First-principles data

monoclinic CuHgInTe3 [P2_1] | DFT-r2SCAN | mean free path above which phonons carry half of the heat at 300 K (Boltzmann transport, r²SCAN) 61.6 nm | κL (avg., isotopically pure, 300 K, r2SCAN-BTE) 1.18 W/(m·K) | four-phonon contribution to the total scattering rate of heat-carrying phonons at 300 K (r2SCAN) 23 %
hexagonal Gd2O3 [P-3m1] | DFT-r2SCAN | mean free path above which phonons carry half of the heat at 300 K (Boltzmann transport, r²SCAN) 12.3 nm | proportion of heat-carrying phonon scattering due to four-phonon interactions in an r2SCAN BTE calculation at 300 K 13.0 %
triclinic AlCr2Ga2La3O12 [P1] | DFT-r2SCAN | mean free path above which phonons carry half of the heat at 300 K (Boltzmann transport, r²SCAN) 49.6 nm | proportion of heat-carrying phonon scattering due to four-phonon interactions in an r2SCAN BTE calculation at 300 K 7.9 %
orthorhombic AlPtTa [Cmcm] | DFT-r2SCAN | mean free path above which phonons carry half of the heat at 300 K (Boltzmann transport, r²SCAN) 40.6 nm | proportion of heat-carrying phonon scattering due to four-phonon interactions in an r2SCAN BTE calculation at 300 K 13.2 %
trigonal As5In7S3 [P3m1] | r²SCAN+rVV10 | mean free path above which phonons carry half of the heat at 300 K (Boltzmann transport, r²SCAN) 18.9 nm | proportion of heat-carrying phonon scattering due to four-phonon interactions in an r2SCAN BTE calculation at 300 K 23.4 % | κ_lat of a polycrystal with 50 nm grains normalised to the single-crystal value (vdW-corrected r2SCAN, T = 300 K) 73 %
cubic Cr4InNiS8 [F-43m] | DFT-r2SCAN | mean free path above which phonons carry half of the heat at 300 K (Boltzmann transport, r²SCAN) 106.8 nm | proportion of heat-carrying phonon scattering due to four-phonon interactions in an r2SCAN BTE calculation at 300 K 7.0 %
hexagonal As2CaO6 [P6_3/mcm] | DFT-r2SCAN | mean free path above which phonons carry half of the heat at 300 K (Boltzmann transport, r²SCAN) 39.5 nm | proportion of heat-carrying phonon scattering due to four-phonon interactions in an r2SCAN BTE calculation at 300 K 3.4 %
monoclinic O4RuZn [P2/c] | DFT-r2SCAN | mean free path above which phonons carry half of the heat at 300 K (Boltzmann transport, r²SCAN) 17.1 nm | proportion of heat-carrying phonon scattering due to four-phonon interactions in an r2SCAN BTE calculation at 300 K 7.0 %